| Formula | Case | Functional | Remark | Bader atomic charge of H [e] |
|---|---|---|---|---|
| interstitial H in amorphous In-Ge-O with an In/Ge atomic ratio of 5/1 | q = 0, H–In = 2.32 Å, nearest O at 2.41 Å from H | r²SCAN | a learned potential made the glass | -0.04 |